Compound  Symmetry  Case  Functional  Result
CdScAlSe2Te2  C2, No. 5  -  GW (G0W0@HSE06)  calculated energy band gap 2.50 eV
Ag2MoBr6  R-3, No. 148  +1% uniaxial strain along [11-20]  BEEF-vdW  net spin moment 0.22 μ_B/atom
Sn4Si3Ge  P3m1, No. 156  +1.5% biaxial strain in the (0001) plane  HSE06  strain component in the direction normal to (0001) -0.466 %
Sc2ZnAl  P4/mmm, No. 123  -  PBEsol  bulk modulus B 83 GPa
NaLiRaSnSe4  I-4, No. 82  -  PET-MAD-S 1.6 (machine-learned potential)  atomic volume 29.9 Å^3/atom
UCo2  Fd-3m, No. 227  -  PBEsol  spin polarisation near the Fermi level 24.81 %; largest atomic spin magnetic moment 0.677 Bohr magnetons
MoWIr6Ge8  R3, No. 146  at 8 GPa  r²SCAN  change in cell volume -5.132 %
Cd5BeSSe5  P3m1  -  GLLB-SC  calculated energy band gap 1.64 eV
Pb4SSeTe2  I4/mmm  -  PET-OMAD-S (machine-learned potential)  formation energy -0.42 eV per atom
HfNbLiCuSn4  Pmm2, No. 25  -  PBEsol  formation energy -0.23 eV per atom
HfTeSe4  C2/m  -  LDA  m_e* 0.12 m_e
Nb5CuAl4  P4/mmm, No. 123  -  HSE06  D(E) averaged from about 0.2 eV below to about 0.2 eV above E_F 0.408 states/eV per atom
Ga2AlN2P  P63mc, No. 186  -4.5% uniaxial strain along [1-100]  M11-L  D(E) averaged from about 0.4 eV below to about 0.4 eV above E_F 0.052 states/eV per atom
TiRhPdGa  F-43m  -  revTPSS  D(E) averaged from about 0.2 eV below to about 0.2 eV above E_F 0.857 states/eV per atom; Fermi-surface average of v_F 2.733 10⁵ m/s
Mn13Sn3  Pm-3m, No. 221  -  PET-OMat-S (machine-learned potential)  VRH shear modulus G 73.67 GPa; VRH-averaged elastic modulus E 162.9 GPa; C11 126.0 GPa; C12 40.39 GPa; C44 106.0 GPa; Poisson's ratio from the Hill-averaged bulk and shear moduli 0.106
C2H6Cl5SeTa  Cmc21  -1% biaxial strain in the (001) plane  rVV10  calculated smallest direct gap 2.064 eV